Computed values

At the DD-r2SCAN level, carbon at the nitrogen position neighboring oxygen at the nitrogen position in c-boron nitride (energetically preferred configuration in each charge state) (remark: not checked against measurements) shows a V_rel (q = 0) of 2.2 Å3, a minimum dE_f/dε over defect orientations for biaxial tensile strain in the (001) plane, charge state 0 of -92 meV/%, an upper bound over defect orientations of the formation energy change per unit tensile biaxial strain in the (001) plane, defect charge 0 of -84 meV/%, a lowest slope of formation energy vs. tensile strain among defect orientations, uniaxial stress along [110], charge 0 of -53 meV/% and a highest slope of formation energy vs. tensile strain among defect orientations, uniaxial stress along [110], charge 0 of -37 meV/%. According to PBEsol, wurtzite GaN with 41.7% Sc on the cation sublattice, the Sc atoms occupying only every other basal plane (mechanically free, Ga28Sc20N48 cell, lowest of the unconstrained pathways found for reversing the polarization of 48 formula units) (remark: not checked against measurements) has an energy barrier to polarisation reversal, ΔEb of 69.1 meV per formula unit. At the rev-vdW-DF2 level, one hafnium atom incorporated on the silicon sublattice in the outermost plane of the silicon-terminated (011) face of IrSi (crystal axes b, a, c in order of increasing length) (remark: this method missed its lab check on pure metals) shows a Hf_Si defect formation energy with chemical potentials from solid Hf and solid Si of -0.04 eV. At the CCSD(T)//PBE0-D3(BJ) level, the gas-phase reaction In(OtBu)3 + HF → InF(OtBu)2 + tBuOH (remark: not checked against measurements) shows a ΔrH(298 K) of -12.2 kJ mol⁻¹. At the optB88-vdW//rev-vdW-DF2 level, Si2H6* + Br* → SiH3SiH2* + HBr* on Si-terminated C54-TiSi2(111) (remark: not checked against measurements) shows a reaction energy at infinite separation of the adsorbed species of 0.83 eV. At the LAK on r2SCAN geometries level, an O atom (bonded to 1 In and 3 Zn at 1.96 to 2.18 Å) in amorphous oxide with a metal composition of In:Ga:Zn = 5:1:6 (undefected host, quenched structure no. 4) (remark: such values missed their lab check; a learned potential made the glass) shows a ¹⁷O quadrupolar coupling constant C_Q of -1.45 MHz. At the r2SCAN+rVV10//rev-vdW-DF2 level, the sublimation 1/2 Al2(StBu)6(s) → AlC12H27S3(g) (molecular crystal, space group P-1, 1 formula unit per primitive cell, an ordered model of a disordered crystal) (remark: the same calculation in rev-vdW-DF2 missed its lab check on differences between like compounds) shows a ΔE_sub (static, no vibrations) of 176.2 kJ mol⁻¹ and an estimated sublimation enthalpy ΔH_sub at 298 K (static ΔE_sub − 2RT) of 171.3 kJ mol⁻¹. At the transition-state theory on rev-vdW-DF2//r2SCAN+rVV10 level, the reaction N-H* + BCl3 → N-BCl2* + HCl on amorphous Si3N4 with 4.3 NH2 and 4.3 NH per nm² (1.16 nm² cell, gas at 10 Pa) (remark: this method missed its lab check on sticking probabilities; includes a surface proton's move; its edge-sharing tetrahedra may be unusually reactive; one patch of a glass that a learned potential made; the adsorbed by-product has given its proton to another atom; the slab has a lower form) shows a log10 of the net rate per site in s⁻¹ at 150 °C, ignoring competing reactions of 3.8, a log10 of the net rate per site in s⁻¹ at 250 °C, ignoring competing reactions of 4.3, a log10 of the net rate per site in s⁻¹ at 350 °C, ignoring competing reactions of 4.3 and a log10 of the net rate per site in s⁻¹ at 450 °C, ignoring competing reactions of 4.3. At the PBE0-D3(BJ)//ωB97X-D3(BJ) level, the gas-phase ion-pair formation e⁻ + Rh(OAc)2 → Rh(OAc)⁺ + OAc⁻ + e⁻ (remark: not checked against measurements) shows a thermochemical threshold at 0 K of 8.73 eV. At the r²SCAN level, a palladium monovacancy in hexagonal palladium silicide (Pd2Si) (P-62m, #189) (Pd site, Wyckoff position 3g) (remark: the crystal distorts easily, so it may depend on the cell) shows a defect relaxation volume (180-site supercell) of -3.0 Å3 and a shortest vacancy–Si distance of 2.59 Å. According to ωB97X-D3(BJ), gaseous PhCOOH (name: benzoic acid) has a Hirshfeld charge of the OH group of 0.02 e, a least positive Hirshfeld partial charge on a single carbon atom bearing no hydrogen of -0.03 e, a most positive Hirshfeld partial charge on any carbon atom not bound to hydrogen of 0.20 e, a Hirshfeld partial charge on the oxygen bearing no hydrogen of -0.29 e, a least positive Hirshfeld partial charge among the CH groups of 0.01 e and a highest q_Hirshfeld among the CH groups of 0.03 e. At the transition-state theory on rev-vdW-DF2//r2SCAN+rVV10 level, the reaction C2F3O2* → CF3* + CO2 at a full inhibitor layer of CF3COOH (bound by CF3COOH → C2O2F3* + ½ H2; 6.3 per nm²) on bare Ru(0001) (1.57 nm² cell) (remark: r2SCAN+rVV10 missed its lab check on layers' densities and losses; faster ways of decomposing weren't searched; other bonds change too; the loss may only thin the layer; with estimated vibrations) shows a log10 of the net rate per site in s⁻¹ at 150 °C, ignoring competing reactions of -10.3, a log10 of the net rate per site in s⁻¹ at 250 °C, ignoring competing reactions of -5.8, a log10 of the net rate per site in s⁻¹ at 350 °C, ignoring competing reactions of -2.8 and a log10 of the net rate per site in s⁻¹ at 450 °C, ignoring competing reactions of -0.6. At the r²SCAN level, fluorine at the carbon position neighboring a silicon monovacancy in 4H-silicon carbide (energetically preferred configuration in each charge state) (remark: not checked against measurements) shows a relaxation volume at charge +1, Fermi level at the top of the valence band of 3.2 Å3, a relaxation volume at charge +1, Fermi level at the bottom of the conduction band of 3.5 Å3, a change in formation energy per unit tensile biaxial strain in the (001) plane for charge state +1 with the Fermi level at the valence band maximum of -97 meV/%, a minimum ∂E_form/∂ε over orientations, uniaxial tension along [100] with lateral relaxation, charge state +1, Fermi level at Ev of -56 meV/% and a maximum strain derivative of the defect formation energy over orientations, uniaxial tension along [100], charge state +1, Fermi level at the VBM of -5 meV/%. At the r2SCAN+rVV10 level, the polar Pca2₁ phase of Hf0.5Zr0.5O2 with 12.5 cat.% Ga and 12.5 cat.% Ta (σ = 0, single SQS configuration, Hf12Zr12Ga4Ta4O64) (remark: not checked against measurements; uncertain, as one strain is very soft) shows a Hill bulk modulus, BH of 167 GPa and a Hill-averaged shear modulus of 94 GPa. At the binary-encounter-Bethe (BEB) theory on Hartree-Fock orbitals with an ωB97M-V threshold level, gaseous Ga(NHMe) (name: (methylamido)gallium) (remark: not checked against measurements) shows a total electron-impact ionization cross section at 10 eV of 0.406 Å², a total electron-impact ionization cross section at 12 eV of 1.11 Å², a total electron-impact ionization cross section at 15 eV of 2.10 Å², a total electron-impact ionization cross section at 20 eV of 3.93 Å², a total electron-impact ionization cross section at 30 eV of 6.36 Å² and a total electron-impact ionization cross section at 50 eV of 8.29 Å². At the one-shot HSE06 on r2SCAN+rVV10 orbitals and geometries level, a vacuum-separated Hf0.5Zr0.5O2 (100) slab containing 12 cation planes and constructed from the antipolar orthorhombic structure (space group Pbca) (indices based on a 10.0 × 5.2 × 5.1 Å unit cell, layered Hf/Zr ordering, bare surfaces) (remark: this method missed its lab check; the k-mesh can miss a band edge) shows an E_vac − E_VBM(bulk) averaged over both surfaces of 8.55 eV.